Calculated properties

DFT-r2SCAN gives SrLa2Ir (R-3m) an electron population outside the atomic regions per formula unit of 0.07.
r2SCAN+rVV10 predicts that La$_{2}$PtTe (P6$_{3}$/mmc, #194) has an electric field gradient (EFG) V$_{zz}$ at platinum nuclei of -7.15 ×10²¹ V/m² and an EFG asymmetry parameter η at the Pt site of 0.00.
r2SCAN + SOC gives CoMnSe$_{4}$ (P2/m, #10) a magnetocrystalline anisotropy K of 0.28 MJ/m³, an E$_{MCA}$ of 0.20 meV per magnetic atom, a magnetic anisotropy field H$_{K}$ of 2.7 T, a hardness parameter κ of 2.26 and a BH_max limit of 14 kJ/m³.
r2SCAN with HSE06 band edges predicts that the point defect W$_\text{As}$ in tetragonal As$_{2}$O$_{5}$ (site 4a at 0.1 0.1 0, in equilibrium with the phases into which the crystal would decompose) (remark: further charges may be stable) has an E$_{form}$ (E$_{F}$ at midgap) of -0.02 eV.
r2SCAN + SOC gives As$_{2}$BaV$_{2}$ (I4/mmm, #139) a magnetocrystalline anisotropy K of 0.12 MJ/m³ and an E$_{MCA}$ of 0.043 meV per magnetic atom.
DFT-r2SCAN predicts that the point defect Pd$_\text{Ti}$ in melt-quenched amorphous TiO (atomic ratio Ti:O = 33.3:66.7) (mean over sites) (remark: the same calculation in HSE06 failed its lab check; a learned potential made the glass) has a trap level E$_{t}$ − E$_{v}$ (-2/-4) of 2.75 eV.
r2SCAN + SOC gives AuCr$_{2}$V$_{3}$ (P4/mmm, #123) a magnetocrystalline anisotropy K of -0.39 MJ/m³ and an E$_{MCA}$ of -0.041 meV per magnetic atom.
r2SCAN with HSE06 band edges predicts that the point defect Mn$_\text{Sb}$ in O$_{6}$SbSr$_{2}$Y (P2$_{1}$/c, #14) (in the growth that favours it most) has a defect formation energy at the valence band maximum (q = +2) of 0.74 eV, a defect formation energy at the valence band maximum (q = +1) of 0.77 eV, a defect formation energy at the valence band maximum (q = 0) of 1.71 eV and a defect formation energy at the valence band maximum (q = -1) of 2.97 eV.
DFT-r2SCAN predicts that Au2InGaO6 (C2/c) has an electric field gradient (EFG) V$_{zz}$ at gold nuclei of 9.35 ×10²¹ V/m², an EFG asymmetry parameter η at the Au site of 0.52, an Au quadrupolar coupling magnitude of 124 MHz and an Au NQR frequency ν$_{NQR}$ (highest line) of 64.6 MHz.
r2SCAN with HSE06 band edges predicts that the point defect Al$_\text{Ti}$ in O$_{20}$Sn$_{9}$Ti (C2/m, #12) (in the growth that favours it most) (remark: further charges may be stable) has an E$_{form}$ (E$_{F}$ at midgap) of 1.11 eV.
DFT-r2SCAN predicts that C$_{3}$La$_{2}$N$_{6}$ (C2/m, #12) (at 300 K) has a single-grain lattice thermal conductivity κ$_{l}$ (a axis, 100 nm grain) of 2.8 W m-1 K-1, an intragranular κ$_{lat}$ along the b axis (grain size 100 nm) of 3.8 W m-1 K-1 and a κ$_{L}$ ∥ c (within one 100 nm grain) of 6.3 W m-1 K-1.
r2SCAN + SOC gives electrons in the conduction band of Br$_{5}$CdCs$_{3}$ (I4/mcm, #140) a Seebeck coefficient (1e+21 cm⁻³ doping, 900 K) of -26 μV/K.
DFT-r2SCAN gives the 193Ir Mössbauer spectrum of AuBa$_{8}$IrPt$_{2}$ (Cmmm, #65) a ΔE$_{Q}$(Ir) of 0.25 mm/s, an electric field gradient (EFG) V$_{zz}$ at iridium nuclei of 1.58 ×10²¹ V/m² and an EFG asymmetry parameter η at the Ir site of 0.53.
r2SCAN + SOC predicts that electrons in the conduction band of AuS$_{2}$Sb$_{2}$ (P2$_{1}$/m, #11) (remark: The undoped crystal's own electrons and holes change the coefficient by 10 μV/K or more up to 10²¹ per cm³ at 300 K, up to 10²¹ at 600 K and up to 10²¹ at 900 K, and the second set's often at heavier doping and lower temperature too. Those values, of which some even have their sign reversed, hang on the overlap, and on giving electrons and holes the same relaxation time. r2SCAN can close a real gap. HSE06 gives these bands no gap) has a Seebeck coefficient (1e+18 cm⁻³ doping, 300 K) of 2 μV/K, a Seebeck coefficient (1e+19 cm⁻³ doping, 300 K) of 2 μV/K and a Seebeck coefficient (1e+21 cm⁻³ doping, 300 K) of 1 μV/K.
DFT-r2SCAN predicts that CFeY (P4$_{2}$/mmc, #131) has an occupied Fe 3d band centre relative to E$_{F}$ of -2.05 eV and an occupied C 2p band centre relative to E$_{F}$ of -2.70 eV.
r2SCAN+rVV10 predicts that Mn$_{3}$S$_{4}$Se$_{2}$ (P3m1, #156) has a logarithmic volume derivative of the magnetic moment of -0.24 and a bulk modulus of 20.6 GPa.